columbite-type V2ZnO6
functional: r²SCAN, quasi-harmonic to first order
αV/3 at 300 K (r2SCAN): 9.7 ppm/°C
average linear thermal expansion coefficient from 300 to 1000 K calculated with r2SCAN: 10.9 ppm/°C
r2SCAN-calculated mean Grüneisen constant at 300 K: 1.47
αV BT (300 K, r²SCAN): 4.41 MPa/K

SrSiF6 [R-3m]
functional: r²SCAN, quasi-harmonic to first order
αV/3 at 300 K (r2SCAN): 21.6 ppm/°C
r2SCAN-calculated mean Grüneisen constant at 300 K: 1.61

BaGeF6 [R-3m]
functional: r²SCAN, quasi-harmonic to first order
αV/3 at 300 K (r2SCAN): 19.8 ppm/°C
r2SCAN-calculated mean Grüneisen constant at 300 K: 1.39

Be2Mo6C7 [R-3m]
functional: r²SCAN, quasi-harmonic to first order
αV/3 at 300 K (r2SCAN): 4.4 ppm/°C
average linear thermal expansion coefficient from 300 to 1000 K calculated with r2SCAN: 6.0 ppm/°C
r2SCAN-calculated mean Grüneisen constant at 300 K: 1.52
αV BT (300 K, r²SCAN): 4.26 MPa/K
r2SCAN lattice thermal expansion coefficient (1/a)(da/dT) at 300 K: 4.6 ppm/°C
coefficient of thermal expansion αb in the b direction at 300 K calculated with r2SCAN: 4.6 ppm/°C